## Ge3Lu5 (P63/mcm)
r²SCAN results
magnetic moment: 0.0 μB/atom

## RbBa2Cr2F11 (I4/mmm)
r²SCAN+U+rVV10 results
formation energy: -3.5 eV/atom